DFT results

orthorhombic LaScO3 (Pnma, #62), start: r²SCAN by G0W0@r²SCAN => offset of the smallest direct gap above the band gap in G0W0 starting from r2SCAN 0.00 eV